formula, space group, system, functional, remark, result
one Ar atom on free-standing graphene with a divacancy rebuilt as three pentagons and three heptagons, -, -, HSE06-D3(BJ) on r2SCAN+rVV10 geometries, r2SCAN+rVV10 missed its lab check on the few such cases measured, physical adsorption energy (negative = energetically favorable) -0.095 eV
Si(NiPr₂)⁺ formation from gas-phase SiH(NiPr₂) (e⁻ + SiH(NiPr₂) → Si(NiPr₂)⁺ + H + 2e⁻), -, -, CCSD(T)//ωB97X-D3(BJ), not checked against measurements, thermochemical threshold at 0 K 9.12 eV
wurtzite GaN, "P6₃mc, #186", "Sc_{Ga}–Nᵢ pair, net spin 2 μB at charge +1 and 1 μB at charge 0", r²SCAN, "from an extrapolated curve; such barriers missed their lab check, and real ones can be far lower", "height of the crossing point above the initial-state minimum in the configuration coordinate diagram, electron capture at q = +1 0.03 eV; classical hole capture barrier at charge 0 from the configuration coordinate diagram 0.00 eV"
SiH₂I₂* → SiH₂I* + I* on a CoSi(100) slab (Co/Si-terminated) with a preadsorbed I coverage of 5.1 nm⁻², -, 1.17 nm² cell, r2SCAN+rVV10//rev-vdW-DF2, "the same calculation in rev-vdW-DF2 missed its lab check on clean surfaces' barriers; it may split as it lands; the layer rearranges into a higher form than its reference, and a lower one may exist; the search may have missed a lower arrangement of the layer; only an estimate, as no saddle converged; the slab's lower magnetic state isn't used", activation barrier relative to the adsorbed reactant 1.28 eV
"originally adsorbate-free Si(111) in the (2×2) adatom/rest-atom reconstruction, with 3.9 F nm⁻² added by adsorption", -, "reaction HF(g) → F(surface) + 1/2 H2(g), 1.53 nm² cell", RPBE//r2SCAN+rVV10, r2SCAN+rVV10 missed its lab check on metals, mean energy of reaction for building up this coverage from zero -1.70 eV
"free-standing (0001) La₂O₃ slab (hexagonal, P-3m1) comprising 6 cation layers", -, "indexed on a 3.9 × 3.9 × 6.1 Å cell, 2×2 cell, bare, doped with 2 Sr for La and 1 O vacancy per 53 Å² cell, dopants in the outermost cation layer", r2SCAN+rVV10, not checked against measurements; the k-mesh can miss a band edge, "IP (surface near the dopants) 5.12 eV; ionization energy at the surface far from the dopants 5.37 eV; electron affinity (E_vac − EC), near-dopant face 2.12 eV; EEA at the face opposite the dopant side 2.37 eV; calculated band-gap energy (counting any surface states) 3.00 eV"
Ga-doped tetragonal (P42/nmc) ZrO₂ with Ga on 12.5% of cation sites and compensating vacancies on 3.12% of O sites, -, "clamped to the polar phase's (001) plane at 0% biaxial strain, in its own lowest orientation, one quasi-random Zr28Ga4O62 cell", r²SCAN, "the same calculation in r2SCAN+rVV10 missed its lab check; the polar phase is strongly distorted; the tetragonal cell is distorted, and is tetragonal only on average", ΔE vs. polar Pca21 film -17.0 meV per formula unit
gaseous Ga(NH2)(NHtBu)2, -, name: amidobis(tert-butylamido)gallium, PBE0-D3(BJ)//ωB97X-D3(BJ), not checked against measurements, adiabatic ionization energy (AIE) 7.41 eV
WSi2, I4/mmm, "free-standing 1.14 nm thick (110) film, 5 atomic layers, with 5.6 Cl atoms/nm² adsorbed in an ordered layer on the top face, 300 K, current along [1-10]", r²SCAN, not checked against measurements, "conductance per unit width in the ballistic limit 6.06 G₀/nm; G_ballistic/A 0.413 ×10¹⁵ S/m²; ballistic conductance per unit area normalised by its bulk value 3.15; σ/σ_bulk in the constant relaxation time approximation with τ = τ_bulk 1.63; G_bal/G_bal,clean along the same crystal direction 0.986"
amorphous In2O3, -, "In atom (bonded to 5 O; to 6 O without the defect; 2.12 Å from the defect) at an O vacancy (charge 0; the missing O was bonded to 4 In; nearest metals In at 2.0 Å, In at 2.1 Å, In at 2.3 Å, In at 2.8 Å and In at 3.4 Å)", HSE06 on r2SCAN geometries, "such values missed their lab check, which had only other elements; a learned potential made the glass; the structure isn't a minimum in HSE06; it may ionize in a larger cell", ¹¹⁵In quadrupolar coupling constant C_Q -108 MHz
initially bare 4H-SiC(112̄0) after adsorption of 7.5 F per nm², -, 1.07 nm² cell, HSE06//r2SCAN+rVV10, r2SCAN+rVV10 missed its lab check on level shifts, HOMO level of the slab's upper half relative to vacuum -7.61 eV; LUMO level of the upper half of the slab relative to vacuum -5.66 eV
clean Cu(111), -, "C atom (bonded to O and Co, and to Cu of the surface; one of 4 alike) of intact adsorbed dicobalt hexacarbonyl tert-butylacetylene, coverage 0.67 per nm²", RPBE ΔSCF on r2SCAN+rVV10 geometries, "not checked against measurements; partly dissociated, with a bond stretched by over 18%", "core-level C 1s binding-energy shift (relative to C bonded to O and Co in gaseous CCTBA, a mean over 6 such atoms, after adding the adsorbate-free surface's work function) -2.48 eV"
acidic B–O hydrolysis by H₃O⁺(aq) in borosilicate glass modeled as the B(OH)₂–OSi(OH)₃ cluster, -, "2 further explicit waters, etchant at 1 mol/L, associative path", ωB97M-V/C-PCM//B3LYP-D4, "this method missed its lab check; probably too high, as the hydronium must stay beside the bond", "G_rel of the reactant complex (RC) at 25 °C, with the infinitely separated reactants set to zero 20.1 kJ/mol; Gibbs free energy change at 25 °C from the separated reactants to transition state 1 (B-O bond-forming step) 54.5 kJ/mol; G(first intermediate, adduct) − G(separated reactants) at 25 °C 49.7 kJ/mol; relative Gibbs energy of the adduct INT2 (25 °C, separated reactants as zero) 59.6 kJ/mol; ΔG‡ for B-O cleavage with H transfer via TS3 measured from the separated reactants at 25 °C 65.5 kJ/mol; G(product complex) − G(separated reactants) at 25 °C 34.5 kJ/mol"
elementary step CH₃CH₂I* → CH₃CHI* + H* on C₆H₆-covered Mo(110) with 1.7 preadsorbed C₆H₆ per nm², -, 1.75 nm² cell, harmonic transition-state theory on RPBE//rev-vdW-DF2, "any barrier to entering the layer is left out; only an estimate, as no saddle converged; may be too fast, as any rise to the separated fragments isn't counted; a reactant or product has no intact minimum; further bonds break past the saddle", "common logarithm of the reaction probability per surface collision from the gas phase at 300 °C, layer blocking not included -8.1"
WS₂, -, "PKA on the W sublattice, 2H polytype, bonded to 6 S, 150-atom cell at 0 K, at r2SCAN+rVV10's lattice, kicked along [-1 0.73 0.27 -0.02], 55° from pointing at a bonded neighbour, on a line that passes 0.8 Å from the W atom 3.1 Å ahead, one trajectory after a recoil of 51.4 eV", r2SCAN molecular dynamics, -, kinetic energy of the primary knock-on atom at 96 fs 0.81 eV; kinetic energy of the primary knock-on atom at 141.28 fs 0.44 eV; kinetic energy of the primary knock-on atom at 210.53 fs 2.28 eV; kinetic energy of the primary knock-on atom at 313.32 fs 0.30 eV; kinetic energy of the primary knock-on atom at 473.98 fs 1.42 eV; kinetic energy of the primary knock-on atom at 703.78 fs 0.64 eV
F-43m InAs with [Sb_As] = 1.1×10²¹ cm⁻³ (6.25% of As sites), -, "periodic array of neutral dopants, at the undoped r2SCAN+rVV10 lattice, no spin-orbit coupling", TASK on r2SCAN geometries, not checked against measurements, impurity potential seen by electrons 1.19 eV from EC at a crystal momentum transfer of 1.03 Å⁻¹ (rms matrix element × V_cell) 48 eV Å³
decomposition of CO* into C* and O* over Ir(111) with a pre-existing adlayer of 7.8 CO/nm², -, 1.03 nm² cell, harmonic transition-state theory on optB88-vdW//rev-vdW-DF2, "the same calculation in rev-vdW-DF2 missed its lab check on clean surfaces' barriers; the layer rearranges into a higher form than its reference, and a lower one may exist", "log10 kf(200 °C) in s⁻¹ -23.4; log10 kf(300 °C) in s⁻¹ -17.2; log10 kf(400 °C) in s⁻¹ -12.8; log10 kb (s⁻¹ per site, unit coverages) at 300 °C -3.1; common logarithm of the reaction probability per surface collision from the gas phase at 300 °C, layer blocking not included -19.8"
clean Ag(111), -, "ordered monolayer of the thiol C11H25NS (R-SH → RS* + ½ H2, R = 11-aminoundecyl), 3.97 molecules per nm², 2 per cell", BEEF-vdW on rev-vdW-DF2 geometries, not checked against measurements, work function Φ of the uncoated substrate 4.67 eV
gas-phase reaction In(NMe2)3 + H2O → In(NMe2)2(OH) + HNMe2, -, -, ωB97M-V//PBE0-D3(BJ), not checked against measurements; the saddle lies below the separated products; the reactants first form a complex; the barrier from the reactants' complex may be much higher, one-step Gibbs free energy barrier at 298 K and 1 bar relative to the separated reactants 0.0 kJ/mol; one-step Gibbs free energy barrier at 500 K and 1 bar relative to the separated reactants 30 kJ/mol
V atom dissolved interstitially in amorphous Ta₅₀N₃₂O₁₈, -, "relaxed from the largest voids, mean over sites", RPBE on r2SCAN geometries, "not checked against measurements; a learned potential made the glass; an estimate, as the glass settled further at some sites", solution energy referenced to bulk V 0.42 eV
NbAl₃, "I4/mmm, #139", "Oᵢ–V_{Al} pair, vacancy on the 4d Al site, D022 structure", r²SCAN, not checked against measurements, defect formation energy relative to the lowest-energy O site at the Al-rich limit where a native defect becomes spontaneous 3.96 eV; defect formation energy relative to the lowest-energy O site at the Nb-rich limit where a native defect becomes spontaneous 0.91 eV; ΔEf relative to the most stable O site (midpoint chemical potentials) 1.77 eV
amorphous In-Zn-O with In:Zn = 2:1, -, "O atom (neighbours Zn at 1.94 Å (which has 4 O), In at 2.15 Å (6 O), In at 2.19 Å (6 O), In at 2.42 Å (6 O)), defect-free, quenched sample 1, 1 eV broadening, energy scale calibrated to ZnO's measured peak", r2SCAN with a full core hole, such values missed their lab check; a learned potential made the glass, "oxygen K-edge XAS onset (0.25 Mb cross-section threshold) 531.71 eV; intensity-weighted mean energy of the O K-edge absorption (528–548 eV) 538.00 eV; X-ray absorption peak energy Ep (O K edge, 1st of 3 peaks) 533.5 eV; photon energy of O K-edge absorption peak 2 of 3 537.2 eV; photon energy at the 3rd of 3 O K-edge absorption maxima 546.4 eV"
amorphous indium gallium zinc oxide with an atomic ratio of In:Ga:Zn = 2:1:2, -, "O atom (bonded to 1 In, 1 Ga and 2 Zn; 2.87 Å from the defect) at an O vacancy (charge 0; the missing O was bonded to 2 In and 2 Ga; nearest metals In at 1.9 Å, Ga at 2.1 Å, Ga at 2.2 Å, In at 2.4 Å and Zn at 2.9 Å)", LAK on r2SCAN geometries, "such values missed their lab check; a learned potential made the glass; it may ionize in a larger cell; the sign means little, as η is near 1", C_Q(¹⁷O) -3.40 MHz
trivalent silicon defect bonded to three Si atoms near the interface of HfO₂/SiO₂ on Si(001), -, "0.6 Å into the Si from interface 4, the lower (001) face of Si against SiO2, total charge 0, reaction: Si• + HF → Si-F + H", HSE06, one path at one site in one model; not checked against measurements, "ΔE(∞), reactants and products each at infinite separation 0.62 eV"